Simulation summary

Crystal  Case  Theory  Remark  Thermochemical threshold Eth(0 K) [eV]
gas-phase dissociative electron attachment e⁻ + NHiPr → iPr + NH⁻  parent molecule: isopropylaminyl radical  CCSD(T)//ωB97X-D3(BJ)  not checked against measurements  2.97
gas-phase dissociative ionization e⁻ + HfBr(NMe2)2 → Hf(NMe2)2 + Br⁺ + 2 e⁻  -  r2SCAN-D4//ωB97X-D3(BJ)  not checked against measurements  16.76
Mo(CO)⁺ + Cl + 2e⁻ channel in electron ionization of gaseous MoCl(CO)  -  PBE0-D3(BJ)//ωB97X-D3(BJ)  not checked against measurements  11.22
dissociative electron ionisation of an isolated IrF3Cl molecule giving neutral IrF3, Cl⁺ and 2 outgoing electrons  -  B2GP-PLYP-D3(BJ)//ωB97X-D3(BJ)  not checked against measurements  15.77